Experiment gives Nb3In (Pm-3n) a = 5.304 Å (annealed). r2SCAN meta-GGA gives Nb3In (Pm-3n) a lattice parameter a of 5.309 Å, a theoretical density of 8.733 g cm⁻³, a mean nearest-neighbour distance of 2.733 Å, a shortest bond length from In to its first coordination sphere of 2.968 Å and a longest In bond length in the first coordination shell of 2.968 Å.